Calculated properties

| formula | space group | functional | remark | result | measured |
|---|---|---|---|---|---|
| Sb2Se2S | P21/m | DFT-r2SCAN | - | net spin moment 0.00 μB per atom | - |
| demicheleite-(Br) (BiSBr) | Pnma | optB86b-vdW | - | calculated band gap 1.89 eV | optical gap = 1.96 eV (optical absorption) |
| Cu2ZnSiSe4 | Pc | r2SCAN+rVV10 | - | density ρ 5.34 g/cm^3; formation energy ΔE_cp relative to the most competing phases 0 meV/atom; E_coh 3.67 eV/atom | Cu2ZnSiSe4 (Pmn21): density = 5.25 g/cm³ |
| Ca3Ga4Ge | I4/mcm | DFT-r2SCAN | - | ΔH_f -0.42 eV/atom | - |
| NbO2Cl | Pnma | PBE+D3 | - | static dielectric constant ε_0 11.9 | - |
| BaAu3Ge | I4mm | DFT-PBE | - | net spin moment 0.00 μB per atom | - |
| K4CaZnTe4 | I222 | r2SCAN with independent particles and HSE06's gap, where absorption reaches 1 per μm | by direct transitions alone, 0.15 eV above the indirect gap | threshold energy hν for an absorption coefficient of 1 per micron 3.10 eV | - |
| LiLuOF2 | Cmcm | DFT-r2SCAN | - | net spin moment 0.00 μB per atom | - |